Compound  Space group  System  Method  Remark  Result  experiment
NiCoMn2Ba2P4  C222  -  r2SCAN  -  calculated band gap 0.0 eV  -
ordered Sn0.4Si0.6  I-4m2  neutral Sn antisite on the Si site (Sn_Si) (site 2 of 3), Si-rich case, periodic cell with 30 atoms  r2SCAN  -  formation energy -0.4 eV  -
Z-phase CrTaN (100)  -  7.5 Å slab  PBEsol  -  surface energy 3.6 J/m²  -
rhombohedral bismuth iron oxide  -  -  HISS  -  calculated widest gap near the Fermi level 4.258 eV; calculated gap between filled and empty levels 4.258 eV; largest spin moment on one atom 4.145 μB  ordered moment 3.75 μB (R3c, for Fe)
gamma-titanium monoaluminide  -  substitutional Mo impurity at the Ti site (Mo_Ti), substitution level 1/16  r2SCAN  -  density of states within about 0.4 eV of the Fermi level 0.765 states/eV per atom  -
Ti2AlSn  P4/mmm  neutral Al-on-Sn antisite, 32-atom cell, from the pure elements  LDA  doubtful: it includes the strain energy of another functional's geometry  formation energy -0.1 eV  -
strontium calcium telluride SrCa2Te3  Immm  (001) facet, 13.6 Å slab  HSE06  -  electron affinity 2.7 eV  -
TaAsO5 (100)  P4/n  13.3 Å slab  r2SCAN+D3(BJ)  -  surface energy 1.4 J/m²  -
ordered MgSe0.5Te0.5 (11-20)  P3m1  11.0 Å slab  PBEsol  -  calculated band gap 2.4 eV  -
Al2AgCuSTe3  P1  -  PBEsol  -  longitudinal speed of sound in a polycrystal 4.154 km/s; transverse speed of sound in a polycrystal 2.082 km/s; elastic Debye temperature 235.3 K  -
zinc aluminum oxide Zn3Al2O6  R3m  neutral Al interstitial (Al_i), 44-atom supercell  BLYP  doubtful  net spin moment of the cell 0.125 μB; largest spin moment on one atom 0.047 μB  -
Cd4SSe3  Amm2  neutral Cd vacancy (next to 4 Se), 32-atom cell, from the pure elements  r2SCAN  -  formation energy 3.8 eV  -
yttrium germanide YGe  Pnma  (100) facet, 7.9 Å slab  HSE06  doubtful: it includes the strain energy of another functional's geometry  surface energy 1.6 J/m²  -
TaRu3Ni3Al5 intermetallic  P4mm  substitutional Mn impurity at the Ru site (Mn_Ru) (next to 8 Al, 1 Ni and 5 Ru), substitution level 1/12  r2SCAN  -  density of states within about 0.4 eV of the Fermi level 0.491 states/eV per atom; spin polarisation near the Fermi level -1.35 %; net spin moment of the cell 3.342 μB; largest spin moment on one atom 3.234 μB  -
CsRb4Br5  Immm  K substituting for Rb (site 2 of 2), 1 in 12  r2SCAN  -  calculated widest gap near the Fermi level 4.862 eV; calculated gap between filled and empty levels 4.862 eV  -
hexagonal close-packed elemental ruthenium  -  neutral single vacancy (V_Ru), 36-site supercell, all Δμ = 0 relative to the elemental phases  GFN1-xTB (tight binding)  -  formation energy 0.8 eV  -